Computed values

Calculations on RuAl(110)/Sr-ended SrZrO₃(010) with r2SCAN+rVV10 yield an equilibrium interfacial distance d_0 of 2.40 Å.

Calculations on Cr(110) on Ta3N5(110) (pseudobrookite structure) with r2SCAN+rVV10 yield an equilibrium interfacial distance d_0 of 1.38 Å.

Calculations on Cu(001)/tetragonal zirconia-type HfO₂(101) with r2SCAN+rVV10 yield an equilibrium interfacial distance d_0 of 1.71 Å.

Calculations on Au(111)/BaF₂(110) with r2SCAN+rVV10 yield an equilibrium interfacial distance d_0 of 2.98 Å.

Calculations on Pb(111)/LaPO₄(001) with r2SCAN+rVV10 yield an equilibrium interfacial distance d_0 of 2.50 Å.

With r2SCAN+rVV10, we obtain for Al(111)/rock salt-type TaN(110) an equilibrium interfacial distance d_0 of 2.09 Å.

Calculations on Ta(110)/MgTiO₃(0001) with r2SCAN+rVV10 yield an equilibrium interfacial distance d_0 of 1.52 Å.

Calculations on Ag(111)/LaAlO₃(101̄0) with r2SCAN+rVV10 yield an equilibrium interfacial distance d_0 of 2.09 Å.